Computed values

We ran scalar-relativistic r²SCAN on a free pair of neutral boron and cobalt atoms (lowest state found, repulsive part of V(R), classical collision of moving B with stationary Co, lab-frame projectile energy) (remark: not checked against measurements) and found that its nuclear stopping cross-section S_n(E) at E = 118 eV is 52.7 eV Å², its nuclear stopping cross-section S_n(E) at E = 355 eV is 91.3 eV Å², its nuclear stopping cross-section S_n(E) at E = 1183 eV is 135 eV Å² and its nuclear stopping cross-section S_n(E) at E = 3550 eV is 164 eV Å².

When a free pair of neutral scandium and platinum atoms (lowest state found, repulsive part of V(R), classical collision of moving Pt with stationary Sc, lab-frame projectile energy) is calculated with scalar-relativistic r²SCAN (remark: not checked against measurements), the nuclear stopping cross-section S_n(E) at E = 534 eV is 669 eV Å², the nuclear stopping cross-section S_n(E) at E = 1602 eV is 1310 eV Å², the nuclear stopping cross-section S_n(E) at E = 5339 eV is 2490 eV Å² and the nuclear stopping cross-section S_n(E) at E = 16018 eV is 3990 eV Å².

When a free pair of neutral scandium and lead atoms (lowest state found, repulsive part of V(R), classical collision of moving Sc with stationary Pb, lab-frame projectile energy) is calculated with scalar-relativistic r²SCAN (remark: not checked against measurements), the nuclear stopping cross-section S_n(E) at E = 122 eV is 178 eV Å², the nuclear stopping cross-section S_n(E) at E = 365 eV is 324 eV Å², the nuclear stopping cross-section S_n(E) at E = 1217 eV is 580 eV Å² and the nuclear stopping cross-section S_n(E) at E = 3651 eV is 915 eV Å².

When an isolated pair of neutral Ti and Br atoms (lowest electronic state found, classical scattering by the repulsive part of the potential, Ti striking Br at rest, by laboratory energy) is calculated with scalar-relativistic r²SCAN (remark: not checked against measurements), the nuclear stopping cross-section S_n(E) at E = 160 eV is 302 eV Å², the nuclear stopping cross-section S_n(E) at E = 480 eV is 546 eV Å², the nuclear stopping cross-section S_n(E) at E = 1599 eV is 906 eV Å² and the nuclear stopping cross-section S_n(E) at E = 4797 eV is 1340 eV Å².